Calculated properties

[transition-state theory on r²SCAN+rVV10 (no better than guessing on published processes)] bare W(110) versus amorphous SiO2 with 4.1 OH per nm², initial uptake of bis(cyclopentadienyl)dimethylhafnium after the inhibitor acetic acid (100 Pa; a full layer wherever it stays), precursor at 10 Pa (remark: this method missed its lab check on sticking probabilities; first steps on ideal surfaces, not a film's selectivity; one patch of a glass that a learned potential made; the limits are for a further step that takes 1 s or no time; the slab has a lower form; this approach missed its lab check on selectivity; uptake on SiO2 may be too low; uptake on W(110) may be too low): lower limit of log10 of the uptake rate on W(110) over that on SiO2 (150 °C) = -74.7, lower limit of log10 of the uptake rate on W(110) over that on SiO2 (250 °C) = -60.8, upper limit of log10 of the uptake rate on W(110) over that on SiO2 (150 °C) = -69.5, upper limit of log10 of the uptake rate on W(110) over that on SiO2 (250 °C) = -56.6